{"formula": "clean β-Ga2O3(010) surface", "case": "Ga atom (in C2H6Ga; bonded to 2 C, and to 2 O of the surface) of reacted GaMe3 (split into C2H6Ga (on O) and CH3 (on Ga)), surface concentration Γ = 0.73 nm⁻²", "xc": "r2SCAN ΔSCF on r2SCAN+rVV10 geometries", "remark": "not checked against measurements; the surface is metastable, as it has a lower form; other products may be lower", "Ga 2p3/2 binding energy shift relative to Ga bonded to 3 C in gas-phase trimethylgallium [eV]": -0.25, "initial-state part of the Ga 2p3/2 shift relative to Ga bonded to 3 C in gaseous GaMe3 [eV]": 0.81, "screening part of the Ga 2p3/2 shift with respect to Ga bonded to 3 C in gaseous trimethylgallium [eV]": -1.06}
{"formula": "clean GaAs(110)", "case": "surface Ga atom (bonded to 2 As, and to 2 O of the adsorbate; 0.3 Å below the adsorbate-free surface's top heavy atom) beside intact adsorbed RuO4, surface concentration Γ = 0.74 nm⁻²", "xc": "PBEsol ΔSCF on r2SCAN+rVV10 geometries", "remark": "its lab check passed, but had no case like this; partly dissociated, with a bond stretched by over 18%; a bond of the surface opens", "gallium 2p3/2 core-electron binding energy shift (ΔCEBE) from the same level in the substrate [eV]": -0.06}
{"formula": "clean GaN(10-10)", "case": "surface Ga atom (bonded to 3 N, and to O of the adsorbate; level with the adsorbate-free surface's top heavy atom) beside intact adsorbed AlMe2(OiPr), surface concentration Γ = 1.01 nm⁻²", "xc": "PBEsol ΔSCF on r2SCAN+rVV10 geometries", "remark": "its lab check passed, but had no case like this; at best metastable, as a reacted form is lower", "gallium 2p3/2 core-electron binding energy shift (ΔCEBE) from the same level in the substrate [eV]": 0.15}